| formula | symmetry | theory | result |
|---|---|---|---|
| NaZnPuO$_5$ | C2/c | r²SCAN | magnitude of the Pu spin magnetic moment with spin-orbit coupling 1.04 μB |
| Y4NbN5 | I4 | r²SCAN | nearest-neighbour bond length d(Nb–N) 2.09 Å; nearest-neighbour bond length d(Y–N) 2.37 Å |
| BaLaMnSe$_4$ | Cmcm | r2SCAN+rVV10 | mean atomic volume 26.8 A^3/atom |
| KLiAgPS$_4$ | I$\bar{4}$ | r²SCAN | electric field gradient V$_{zz}$ at K 0.30 ×10²¹ V/m²; EFG asymmetry (K) 0.00; magnitude of C$_Q$(K) 0.436 MHz; highest K NQR frequency 0.218 MHz; electric field gradient V$_{zz}$ at Li 0.118 ×10²¹ V/m²; EFG asymmetry (Li) 0.00 |
| FeAs$_2$O$_4$ | P4$_2$/mbc | r2SCAN+U | number of 2p electrons per oxygen atom in filled states 4.9; occupied O 2p band center relative to the valence band maximum -4.57 eV |
| Na$_3$Cd$_2$NpS$_6$ | C2/m | r2SCAN shifted to the HSE06 gap | long-wavelength refractive index 2.50; high-frequency dielectric constant 6.24; refractive index at 589 nm 2.88; static electronic birefringence 0.200; birefringence value (Δn) at λ = 589 nm 0.742; photon energy at which the direct absorption coefficient reaches 1 μm⁻¹ 1.70 eV |
| Ba2CaTe2 | P4/mbm | r2SCAN+rVV10 | nearest-neighbour bond length d(Ca–Te) 3.36 Å; nearest-neighbour bond length d(Ba–Te) 3.40 Å |
| tetragonal Cu2 Dy1 Si2 | I4/mmm, #139 | r²SCAN | average interband dielectric loss factor ε″ over the 800–2500 nm band 18 |